Calculated properties

Compound & Symmetry & Method & Remark & Result \\
\hline
LiAl$_2$O$_3$F & R$\bar{3}$m, rhombohedral & r2SCAN & - & atomic volume 9.2 Å^3/atom \\
Ba$_4$CoFeN$_4$ & P2$_1$/m, monoclinic & HSE06 & the magnetic order is undecided & net spin moment 0.00 Bohr magnetons per atom \\